Computed values

SOGGA run on Nb2W2CN3 (Pmm2) finished: ΔHf = -0.7 eV/atom
DFT (LDA) run on MgNb2B6 (P6/mmm) finished: ΔHf = -0.6 eV/atom
DFT (LDA) run on CsIrSe2 (R3m) (remark: doubtful: it includes the strain energy of another functional's geometry) finished: ΔHf = -0.6 eV/atom
BLYP run on SrYPt2 (Amm2) finished: ΔHf = -1.2 eV/atom